ZrRh6Ge3P in P-6m2, No. 187
functional: r2SCAN
electron occupation of the 4p subshell per germanium atom: 2.7
occupied Ge 4p band centre relative to EF: -4.34 eV
electron occupation of the 3p subshell per phosphorus atom: 3.4
occupied P 3p band centre relative to EF: -5.92 eV

La8Ge5Se in I-4
functional: r2SCAN
electron occupation of the 5d subshell per lanthanum atom: 2.0
occupied La 5d band centre relative to EF: -2.07 eV
electron occupation of the 4f subshell per lanthanum atom: 0.1
occupied La 4f band centre relative to EF: -1.44 eV
electron occupation of the 4s subshell per germanium atom: 1.4
occupied Ge 4s band centre relative to EF: -7.83 eV

ScMgGaSn in Pmmm
functional: r2SCAN
electron occupation of the 5s subshell per tin atom: 1.4
occupied Sn 5s band centre relative to EF: -7.87 eV
electron occupation of the 5p subshell per tin atom: 3.2
occupied Sn 5p band centre relative to EF: -3.25 eV

ScCu4Al in F-43m, No. 216
functional: r2SCAN
electron occupation of the 3d subshell per scandium atom: 1.9
occupied Sc 3d band centre relative to EF: -2.58 eV
electron occupation of the 3d subshell per copper atom: 9.7
occupied Cu 3d band centre relative to EF: -3.34 eV
electron occupation of the 3p subshell per aluminum atom: 3.0
occupied Al 3p band centre relative to EF: -2.93 eV

LiCd2(SeO3)2(OH) in P21/c
functional: r2SCAN
electron occupation of the 2p subshell per oxygen atom: 5.0
occupied O 2p band centre relative to the VBM: -2.49 eV

CaLaTeSe in R3m, No. 160
functional: r2SCAN+rVV10
electron occupation of the 5d subshell per lanthanum atom: 2.2
electron occupation of the 4f subshell per lanthanum atom: 0.2
occupied La 4f band centre relative to EF: -2.62 eV
electron occupation of the 5s subshell per tellurium atom: 1.7
occupied Te 5s band centre relative to EF: -12.12 eV
electron occupation of the 5p subshell per tellurium atom: 4.8

RbCu2(CN)3·H2O in P21/c, No. 14
functional: r2SCAN+rVV10
electron occupation of the 2p subshell per oxygen atom: 5.0
occupied O 2p band centre relative to the VBM: -5.13 eV
electron occupation of the 2p subshell per nitrogen atom: 3.8
occupied N 2p band centre relative to the VBM: -4.72 eV
electron occupation of the 1s subshell per hydrogen atom: 0.4
occupied H 1s band centre relative to the VBM: -8.21 eV

NaZn3(H2AsO4)(AsO4)2 in C2/c, No. 15
functional: r2SCAN
electron occupation of the 3d subshell per zinc atom: 9.9
occupied Zn 3d band centre relative to the VBM: -3.88 eV
electron occupation of the 1s subshell per hydrogen atom: 0.4
occupied H 1s band centre relative to the VBM: -7.48 eV
electron occupation of the 4s subshell per arsenic atom: 0.5
occupied As 4s band centre relative to the VBM: -8.96 eV

NH4TlBr3 in P1, No. 1
functional: r2SCAN+rVV10
electron occupation of the 6s subshell per thallium atom: 1.6
occupied Tl 6s band centre relative to the VBM: -4.58 eV
electron occupation of the 6p subshell per thallium atom: 0.8
occupied Tl 6p band centre relative to the VBM: -2.49 eV
electron occupation of the 2p subshell per nitrogen atom: 4.2
occupied N 2p band centre relative to the VBM: -8.48 eV

Ag2CuGeS4 in Pmn21, No. 31
functional: r2SCAN
electron occupation of the 4d subshell per silver atom: 9.8
occupied Ag 4d band centre relative to EF: -3.41 eV
electron occupation of the 3d subshell per copper atom: 9.6
occupied Cu 3d band centre relative to EF: -1.97 eV
electron occupation of the 4s subshell per germanium atom: 1.2
occupied Ge 4s band centre relative to EF: -10.42 eV

C4H4N4Cl2 in P21/c, No. 14
functional: r2SCAN+rVV10
electron occupation of the 2p subshell per carbon atom: 2.0
occupied C 2p band centre relative to the VBM: -6.41 eV
electron occupation of the 1s subshell per hydrogen atom: 0.4
occupied H 1s band centre relative to the VBM: -7.96 eV
electron occupation of the 2p subshell per nitrogen atom: 3.6
occupied N 2p band centre relative to the VBM: -5.29 eV

Sc2RhSi3 in P63/mmc, No. 194
functional: r2SCAN
electron occupation of the 3d subshell per scandium atom: 1.9
occupied Sc 3d band centre relative to EF: -2.28 eV
electron occupation of the 4d subshell per rhodium atom: 8.5
occupied Rh 4d band centre relative to EF: -3.05 eV
electron occupation of the 3p subshell per silicon atom: 3.0
occupied Si 3p band centre relative to EF: -3.85 eV